According to r²SCAN+rVV10, W2TeSeS2 (#156) has a states at Fermi level with spin-orbit coupling of 0.06 per eV per atom. According to r²SCAN+U, monoclinic Ba<sub>2</sub>NiIr<sub>3</sub>O<sub>12</sub> (C2/m) has a states at Fermi level with spin-orbit coupling of 0.32 per eV per atom. At the DFT (r2SCAN) level, orthorhombic La<sub>2</sub>YbNiPt<sub>2</sub>Pb<sub>3</sub> (Amm2) shows a states at Fermi level with spin-orbit coupling of 1.00 per eV per atom. At the r²SCAN+rVV10 level, trigonal SrInBi (P3m1) shows a states at Fermi level with spin-orbit coupling of 0.03 per eV per atom. According to r²SCAN+rVV10, orthorhombic CsKBaCdBi<sub>2</sub> (Pmc2<sub>1</sub>) has a states at Fermi level with spin-orbit coupling of 0.012 per eV per atom. According to DFT (r2SCAN), monoclinic PdIrO<sub>4</sub> (P2/m) has a states at Fermi level with spin-orbit coupling of 0.23 per eV per atom. According to r²SCAN+rVV10, Ba8PtS3I4 (R-3m) has a states at Fermi level with spin-orbit coupling of 0.46 per eV per atom. According to DFT (r2SCAN), La4SnSi3 (Cm) has a states at Fermi level with spin-orbit coupling of 0.61 per eV per atom. At the DFT (r2SCAN) level, cubic Ra<sub>2</sub>CeIrO<sub>6</sub> (Fm-3m) shows a states at Fermi level with spin-orbit coupling of 0.18 per eV per atom. At the r²SCAN+rVV10 level, hexagonal vanadium(IV) telluride (P6<sub>3</sub>/mmc) shows a states at Fermi level with spin-orbit coupling of 0.43 per eV per atom. At the r²SCAN+rVV10 level, Cs2YbCdBi2 (P-4m2) shows a states at Fermi level with spin-orbit coupling of 0.39 per eV per atom. At the r²SCAN+rVV10 level, rhombohedral silver bismuth ditelluride (R-3m) shows a states at Fermi level with spin-orbit coupling of 0.06 per eV per atom. At the DFT (r2SCAN) level, V4MnIr5 (P4/mmm) shows a states at Fermi level with spin-orbit coupling of 0.76 per eV per atom and a cohesive energy with spin-orbit coupling of 5.91 eV/atom. At the DFT (r2SCAN) level, rhombohedral Bi<sub>2</sub>ZnRhO<sub>6</sub> (R3) shows a states at Fermi level with spin-orbit coupling of 0.29 per eV per atom. At the DFT (r2SCAN) level, trigonal Ba<sub>3</sub>ScIr<sub>2</sub>O<sub>9</sub> (P-3m1) shows a states at Fermi level with spin-orbit coupling of 0.26 per eV per atom. According to DFT (r2SCAN), trigonal BaInIrO<sub>6</sub> (P312) has a states at Fermi level with spin-orbit coupling of 0.33 per eV per atom. At the DFT (r2SCAN) level, cubic Bi<sub>12</sub>SbO<sub>20</sub> (I23) shows a states at Fermi level with spin-orbit coupling of 0.23 per eV per atom. At the DFT (r2SCAN) level, tetragonal BaMgIrGa<sub>2</sub> (P4/mmm) shows a states at Fermi level with spin-orbit coupling of 0.46 per eV per atom. According to r²SCAN+rVV10, hexagonal Sr<sub>2</sub>Ag<sub>2</sub>BiSb (P-6m2) has a states at Fermi level with spin-orbit coupling of 0.012 per eV per atom. At the DFT (r2SCAN) level, tetragonal Sc<sub>2</sub>MgBi (P4/mmm) shows a states at Fermi level with spin-orbit coupling of 0.14 per eV per atom. According to r²SCAN+rVV10, monoclinic BiFeO (P2/c) has a states at Fermi level with spin-orbit coupling of 0.29 per eV per atom. At the r²SCAN+rVV10 level, pilsenite (Bi<sub>4</sub>Te<sub>3</sub>) shows a states at Fermi level with spin-orbit coupling of 0.02 per eV per atom. According to DFT (r2SCAN), monoclinic Ba<sub>2</sub>IrOs<sub>3</sub>O<sub>12</sub> (C2) has a states at Fermi level with spin-orbit coupling of 0.16 per eV per atom. At the r²SCAN+U level, orthorhombic MnAmO<sub>3</sub> (Pnma) shows a states at Fermi level with spin-orbit coupling of 0.19 per eV per atom. According to DFT (r2SCAN), cubic Sr<sub>4</sub>Ir<sub>6</sub>O<sub>19</sub> (I23) has a states at Fermi level with spin-orbit coupling of 0.44 per eV per atom. According to DFT (r2SCAN), orthorhombic SnIrO<sub>4</sub> (Cmmm) has a states at Fermi level with spin-orbit coupling of 0.29 per eV per atom. At the DFT (r2SCAN) level, monoclinic CaAg<sub>2</sub>IrF<sub>8</sub> (P2/m) shows a states at Fermi level with spin-orbit coupling of 0.19 per eV per atom.